Calculated properties

compound; space group; case; theory; remark; result
free-standing (100) slab of polar orthorhombic (Pca21) Hf0.5Zr0.5O2 with 6 cation layers; -; polar c axis, alternate Hf and Zr layers, 1 × 2 in-plane cell, bare surfaces, 2 In-for-Hf substitution and 1 O vacancy per 51 Å² cell, dopants in the next-to-outermost cation plane at the face that had the lower vacuum level before doping; r²SCAN+rVV10; not checked against measurements; "mean effective co-ordination number of indium 5.25; average bond length around indium 2.127 Å; mean Bader charge qB of indium 1.96 e; smallest indium–indium spacing 3.45 Å; separation of the closest In–V_O pair 1.93 Å; mean Δ(bond vector) far from dopants 0.02 Å"
amorphous In-Ga oxide (In:Ga = 1:5); -; "Ga atom (with a share of the trapped electrons; neighbours O at 1.89, 1.95 and 1.97 Å; nearest metal Ga at 2.52 Å; 1.97 Å from the defect) at an O vacancy holding one H (charge -1; as H on metal; the missing O was bonded to 1 In and 2 Ga; nearest metals Ga at 1.3 Å, Ga at 2.0 Å, In at 2.2 Å, Ga at 3.5 Å and Ga at 3.6 Å)"; LAK on r²SCAN geometries; "such values missed their lab check; a learned potential made the glass; metals trap two of the electrons, and in HSE06 such forms are almost never as stable as charge +1; the sign means little, as η is near 1"; "⁷¹Ga QCC (C_Q) -30.9 MHz; EFG asymmetry parameter η 0.89"
the reaction CH3CH2OH* → CH2CH2OH* + H* on Mo(110) precovered with 5.3 I per nm²; -; 1.12 nm² cell; harmonic transition-state theory on rev-vdW-DF2; "this method missed its lab check on clean surfaces' barriers; the barrier may be too high, as the path starts above the reactants' lowest state"; "lg(k_rev/s⁻¹) at 300 °C, site-normalised, unit coverages 3.7; common logarithm of the reaction probability per surface collision from the gas phase at 300 °C, layer blocking not included -7.8"
HfSiO4; I41/amd; B on Si's site next to Y on Hf's site, charge 0, atom: B with 4 O at 1.38 to 1.54 Å, part of the defect; HSE06 ΔSCF on r²SCAN geometries; such values missed their lab check, which had only other elements; B 1s core-level shift with respect to B_Si in the -1 charge state 1.16 eV
water attack on cluster-modeled SiGe (Si(OH)F2-GeH3) with Si-Ge bond rupture in aqueous solution; -; 3 additional explicit water molecules, pure water, associative mechanism; r²SCAN-D4/SMD//B3LYP-D4; "this method missed its lab check; in ωB97M-V/SMD it lies below a neighboring minimum, so is no barrier from that side"; ΔG(separated reactants → TS3) at 25 °C with 2 H transfers in TS3 29.0 kJ/mol
clean Ru(0001); -; "band of the C-O stretch of O bonded to C and Ru (the higher in wavenumber of 2 such; one mode per cell) at the reacting site before the step W(CO)5* → W(CO)4* + CO* (earlier: W(CO)6 dissociates at its bond to CO), 1.0 nm² surface cell"; r²SCAN+rVV10; such values missed their lab check in r2SCAN+rVV10; wave number (harmonic) 1564 cm^-1
a-InGaO (In:Ga = 3:1); -; "In atom (bonded to 6 O; 3.51 Å from the defect) at an O vacancy holding two H (charge 0; as two H on metals; the missing O was bonded to 2 In and 2 Ga; nearest metals Ga at 1.8 Å, In at 2.3 Å, Ga at 2.5 Å, In at 2.6 Å and Ga at 3.5 Å)"; HSE06 on r²SCAN geometries; "such values missed their lab check, which had only other elements; a learned potential made the glass"; quadrupole coupling constant C_Q of ¹¹⁵In -86 MHz
acetylacetone (enol) adsorbed on hydroxylated monoclinic ZrO2(-111), with 2.3 terminal OH, 2.3 bridging OH and 2.3 H2O per nm²; -; 0.75 intact molecules per nm²; RPBE-D3//r²SCAN+rVV10; "not checked against measurements; at best metastable, as a reacted form is lower in r2SCAN+rVV10"; E_ads (negative for stable adsorption) -0.92 eV